Simulation summary

Q: What does harmonic transition-state theory on RPBE//rev-vdW-DF2 give for the reaction Zn(C2H5)(hfac)* → Zn(hfac)* + C2H5* on Ru(0001) (hfac: hexafluoroacetylacetonate) (remark: no saddle, as the path falls straight to the products)?
A: The log10 of the forward rate constant in s⁻¹ at 200 °C is 6.3, the log10 of the forward rate constant in s⁻¹ at 300 °C is 7.2, the log10 of the forward rate constant in s⁻¹ at 400 °C is 7.8, the log10 of the reverse rate constant in s⁻¹ at 300 °C, per site at unit coverages is 6.9 and the log10 of the reactive sticking probability at 300 °C is -11.5.

Task: estimate the harmonic transition-state theory on optB88-vdW//rev-vdW-DF2 result for the reaction Mo((CH3)3CN)2(N(CH3)2)2* → Mo((CH3)3CN)2(CH3NCH2)(N(CH3)2)* + H* on Mo(110) precovered with 9.1 O per nm² (slab cell with a surface area of 1.75 nm²) (remark: the same calculation in rev-vdW-DF2 missed its lab check on clean surfaces' barriers; the layer rearranges into a higher form than its reference, and a lower one may exist; the barrier may be too high, as the path starts above the reactants' lowest state; may be too fast, as any rise to the separated fragments isn't counted).
Answer: log10 of the forward rate constant in s⁻¹ at 200 °C 8.0, log10 of the forward rate constant in s⁻¹ at 300 °C 8.9 and log10 of the forward rate constant in s⁻¹ at 400 °C 9.5